initially clean Mo(211) after adsorption of 2.1 S atoms per nm², 0.97 nm² cell by r2SCAN+rVV10 (remark: from a provisional projection; r2SCAN+rVV10's magnetism here may be an artefact) -> avg. ICOHP (Mo–Mo back bonds, intact), before modification, surface Mo binding 1 added S -2.32 eV, mean ICOHP of remaining molybdenum–molybdenum back bonds after the modification at surface Mo attached to 1 added S -2.21 eV